compound & symmetry & functional & birefringence & refractive index & experiment \\
\hline
Ga3BN4 & Cm & HSE06, of the electrons alone, at long wavelengths & 0.044 & 2.266 & - \\
triclinic La$_{2}$Ga$_{3}$AlN$_{6}$ & P1 & r2SCAN, of the electrons alone, at long wavelengths & 0.089 & 2.476 & - \\
orthorhombic LiHfO(AsO$_{4}$) & Pnma & r2SCANh, of the electrons alone, at long wavelengths & 0.113 & 1.795 & - \\
hexagonal Li2O2 & P63/mmc & r2SCAN, of the electrons alone, at long wavelengths & 0.309 & 1.700 & - \\
monoclinic K$_{2}$AgAuS$_{2}$ & C2/m & r2SCANh, of the electrons alone, at long wavelengths & 0.539 & 1.854 & - \\
6H-gallium phosphide & - & r2SCANh, of the electrons alone, at long wavelengths & 0.024 & 2.978 & GaP (F-43m): refractive index 3.2 (optical region) \\
orthorhombic CdVO$_{3}$ & Pnma & HSE06, on the structure from r2SCAN+U, of the electrons alone, at long wavelengths & 0.033 & 2.007 & - \\
monoclinic BaGa$_{2}$O$_{4}$ (barium gallate) & P2$_{1}$ & r2SCAN, of the electrons alone, at long wavelengths & 0.022 & 1.797 & - \\
monoclinic SrLaZrTaO$_{4}$N$_{2}$ & P2$_{1}$ & HSE06, of the electrons alone, at long wavelengths & 0.050 & 2.336 & - \\
orthorhombic LaAl$_{2}$N$_{3}$ & Cmc2$_{1}$ & r2SCAN, of the electrons alone, at long wavelengths & 0.099 & 2.383 & - \\
monoclinic InSb$_{2}$Se$_{2}$S$_{2}$Cl & C2/m & r2SCAN, of the electrons alone, at long wavelengths & 0.510 & 3.077 & - \\
monoclinic NaSrCdAlS$_{4}$ & Pc & r2SCAN, of the electrons alone, at long wavelengths & 0.105 & 2.110 & - \\
monoclinic Zn$_{2}$SnGeN$_{4}$ & Pc & r2SCANh, of the electrons alone, at long wavelengths & 0.041 & 2.396 & - \\
L-SbOF & Pnma & HSE06, of the electrons alone, at long wavelengths & 0.298 & 1.820 & - \\
tetragonal LiReO$_{4}$ (lithium perrhenate) & I4$_{1}$/a & r2SCANh, of the electrons alone, at long wavelengths & 0.055 & 1.718 & - \\
orthorhombic Mg$_{2}$Si$_{5}$O$_{12}$ & Ima2 & r2SCAN, of the electrons alone, at long wavelengths & 0.019 & 1.491 & - \\
orthorhombic BAsO$_{3}$ & P2$_{1}$2$_{1}$2$_{1}$ & r2SCAN, of the electrons alone, at long wavelengths & 0.092 & 1.690 & - \\
ScNb3O6 & P-62m & r2SCANh, of the electrons alone, at long wavelengths & 1.163 & 2.971 & - \\
monoclinic lithium metavanadate & - & r2SCAN, of the electrons alone, at long wavelengths & 0.192 & 1.913 & - \\
triclinic Ge$_{5}$Si$_{3}$S$_{16}$ & P1 & r2SCAN, of the electrons alone, at long wavelengths & 0.175 & 2.172 & - \\
TiWO5 & P-1 & r2SCAN+U, of the electrons alone, at long wavelengths & 0.234 & 2.433 & - \\
LiYMgWN4 & P21/c & r2SCAN, of the electrons alone, at long wavelengths & 0.090 & 2.282 & - \\
monoclinic Li$_{2}$W$_{2}$O$_{7}$ (lithium ditungstate) & C2 & r2SCANh, of the electrons alone, at long wavelengths & 0.246 & 1.980 & - \\
NaCaMgAlS4 & Pc & r2SCAN, of the electrons alone, at long wavelengths & 0.026 & 1.925 & - \\